DFT results

Q: What does r2SCAN+rVV10//rev-vdW-DF2 give for (CH<sub>3</sub>)<sub>3</sub>CN(ads) on W(110) (lateral cell area: 1.78 nm²) (remark: not checked against measurements)?
A: The mean formation energy per adsorbate (3.9 per nm², against CH4(g), NH3(g) and H2(g)) is 1.33 eV.

Task: estimate the r2SCAN+rVV10//rev-vdW-DF2 result for an adsorption layer of OH on the (210) facet of TiSi (silicon termination, cell edges b < c < a) (lateral cell area: 0.97 nm²) (remark: not checked against measurements; the surface itself rearranges).
Answer: mean formation energy per adsorbate (16.4 per nm², against H2O(g) and H2(g)) -0.96 eV

Q: What does optB88-vdW//rev-vdW-DF2 give for an adlayer of atomic I on Si-terminated C54-TiSi2(111) (1.36 nm² cell) (remark: not checked against measurements; the surface itself rearranges)?
A: The mean formation energy per adsorbate (6.6 per nm², against I2(g)) is -1.21 eV and the mean formation energy per adsorbate (7.3 per nm², against I2(g)) is -1.14 eV.

Q: What does optB88-vdW//rev-vdW-DF2 give for the OH adsorbate layer on the mixed Mo–Si termination of tetragonal MoSi<sub>2</sub>(110) (lateral cell area: 1.25 nm²) (remark: not checked against measurements; at best metastable in rev-vdW-DF2)?
A: The mean formation energy per adsorbate (8.0 per nm², against H2O(g) and H2(g)) is -0.79 eV, the mean formation energy per adsorbate (11.2 per nm², against H2O(g) and H2(g)) is -0.77 eV, the mean formation energy per adsorbate (12.8 per nm², against H2O(g) and H2(g)) is -0.73 eV, the mean formation energy per adsorbate (13.6 per nm², against H2O(g) and H2(g)) is -0.66 eV and the mean formation energy per adsorbate (16.8 per nm², against H2O(g) and H2(g)) is -0.39 eV.

Task: estimate the RPBE//rev-vdW-DF2 result for PtSi(011) (Si termination, axes b < a < c) with a SiH<sub>3</sub> adlayer (lateral cell area: 1.58 nm²) (remark: not checked against measurements; the surface itself rearranges; a forced packing, past saturation).
Answer: mean formation energy per adsorbate (10.8 per nm², against SiH4(g) and H2(g)) 0.83 eV

Q: What does r2SCAN+rVV10//rev-vdW-DF2 give for an adlayer of atomic Ni on Al/Ni-terminated NiAl(110) (0.94 nm² cell) (remark: not checked against measurements; may include the slab's own magnetism; the program warned about an electronic state)?
A: The mean formation energy per adsorbate (22.4 per nm², against Ni(s)) is 0.34 eV.

Task: estimate the r2SCAN+rVV10//rev-vdW-DF2 result for the Ru(10-15) surface with adsorbed single Ru atoms (lateral cell area: 1.35 nm²) (remark: not checked against measurements; lies above a mixture of thinner and denser layers in rev-vdW-DF2).
Answer: mean formation energy per adsorbate (3.0 per nm², against Ru(s)) 0.09 eV, mean formation energy per adsorbate (11.8 per nm², against Ru(s)) 0.07 eV and mean formation energy per adsorbate (14.8 per nm², against Ru(s)) 0.08 eV

Task: estimate the optB88-vdW//rev-vdW-DF2 result for a layer of P adatoms on Si-terminated RhSi (011) (MnP-type, axes b < a < c) (lateral cell area: 1.58 nm²) (remark: not checked against measurements).
Answer: mean formation energy per adsorbate (0.6 per nm², against PH3(g) and H2(g)) -0.79 eV, mean formation energy per adsorbate (2.5 per nm², against PH3(g) and H2(g)) -0.82 eV, mean formation energy per adsorbate (7.6 per nm², against PH3(g) and H2(g)) -0.69 eV, mean formation energy per adsorbate (10.1 per nm², against PH3(g) and H2(g)) -0.68 eV, mean formation energy per adsorbate (12.6 per nm², against PH3(g) and H2(g)) -0.62 eV and mean formation energy per adsorbate (13.9 per nm², against PH3(g) and H2(g)) -0.57 eV

Q: What does rev-vdW-DF2 give for an adlayer of Cp on Mo/N-terminated β-Mo2N(001) (lateral cell area: 1.62 nm²) (remark: not checked against measurements; a forced packing, past saturation; the program warned about an electronic state)?
A: The mean formation energy per adsorbate (4.3 per nm², against CH4(g) and H2(g)) is 4.73 eV and the mean formation energy per adsorbate (5.6 per nm², against CH4(g) and H2(g)) is 5.38 eV.

Q: What does rev-vdW-DF2 give for an adlayer of SiCl on the Si termination of Mo<sub>5</sub>Si<sub>3</sub>(110) (lateral cell area: 1.01 nm²) (remark: not checked against measurements)?
A: The mean formation energy per adsorbate (8.0 per nm², against SiH4(g), HCl(g) and H2(g)) is -1.30 eV and the mean formation energy per adsorbate (9.0 per nm², against SiH4(g), HCl(g) and H2(g)) is -1.16 eV.

Task: estimate the optB88-vdW//rev-vdW-DF2 result for atomic C adsorbed on Al-terminated γ-TiAl(110) (lateral cell area: 1.37 nm²) (remark: not checked against measurements; a forced packing, past saturation).
Answer: mean formation energy per adsorbate (12.4 per nm², against CH4(g) and H2(g)) 1.97 eV

Task: estimate the RPBE//rev-vdW-DF2 result for an adsorbed Cp layer on the Al-terminated Al<sub>3</sub>Ti(110) surface (lateral cell area: 1.4 nm²) (remark: not checked against measurements).
Answer: mean formation energy per adsorbate (0.7 per nm², against CH4(g) and H2(g)) 6.44 eV, mean formation energy per adsorbate (1.4 per nm², against CH4(g) and H2(g)) 6.47 eV, mean formation energy per adsorbate (2.1 per nm², against CH4(g) and H2(g)) 6.54 eV, mean formation energy per adsorbate (2.9 per nm², against CH4(g) and H2(g)) 6.74 eV, mean formation energy per adsorbate (3.6 per nm², against CH4(g) and H2(g)) 6.89 eV and mean formation energy per adsorbate (4.3 per nm², against CH4(g) and H2(g)) 7.06 eV